## ScCuBe2Te4 (Ama2, no. 40)
GGA-PBEsol results
remark: doubtful
electron effective mass: 1.06 m_e

## ordered Al2Si0.5Ge0.5S5 (P1, no. 1)
GGA-PBEsol results
electron effective mass: 1.02 m_e

## PbTm3B (Pm-3m, no. 221), using the Tm3PbC cell parameters
GGA-PBEsol results
density of states within about 0.2 eV of the Fermi level: 4.684 states/eV per atom
spin polarisation near the Fermi level: -83.99 %
largest spin moment on one atom: 1.450 μB

## TaAlBa2O6 (Fm-3m, no. 225)
MACE-MPA-0+D3(BJ) (machine-learned potential) results
shear modulus (Hill average): 101.2 GPa
Young's modulus (Hill average): 253.2 GPa
Poisson's ratio (Hill average): 0.251
longitudinal speed of sound in a polycrystal: 6.367 km/s
transverse speed of sound in a polycrystal: 3.670 km/s
elastic Debye temperature: 518.8 K

## SnC (Imm2, no. 44)
r2SCAN+rVV10 results
remark: doubtful: it relaxed to a cell whose proportions differ from the given one's by over 8%
formation energy: 1.44 eV/atom

## ordered Na0.25Li0.75TaO3 (Im-3, no. 204)
GGA-PBEsol results
volume: 10.8 Å³/atom

## cinnabar-type HgSe (P3221), at 2 GPa
HSE results
computed band gap: 1.21 eV
lab value: HgSe (F-43m) at ambient pressure: band gap = 0.0 eV (zero-gap material)

## Ni7Mn (Fm-3m, no. 225), at 8 GPa
HSE results
computed band gap: 0.00 eV

## RbBaTeF (P4/nmm)
PET-MAD-S 1.6+D3(BJ) (machine-learned potential) results
elastic constant C44: 15.49 GPa
Poisson's ratio (Hill average): 0.288
longitudinal speed of sound in a polycrystal: 3.104 km/s
transverse speed of sound in a polycrystal: 1.694 km/s
elastic Debye temperature: 177.6 K

## ordered Si1.5Ge0.5C (C222, no. 21), at 3 GPa
r²SCAN results
density of states within about 0.4 eV of the Fermi level: 0.076 states/eV per atom

## IrO3 (R-3c, no. 167), +1% equibiaxial strain in (11-20)
MACE-MPA-0 (machine-learned potential) results
energy relative to the unstrained cell: 1.598 meV/atom
mean in-plane stress, positive in tension: 2.212 GPa

## ordered Ba0.5Sr0.5HgP (P-3m1, no. 164)
HSE results
remark: doubtful: it includes the strain energy of another functional's geometry
formation energy: -0.57 eV/atom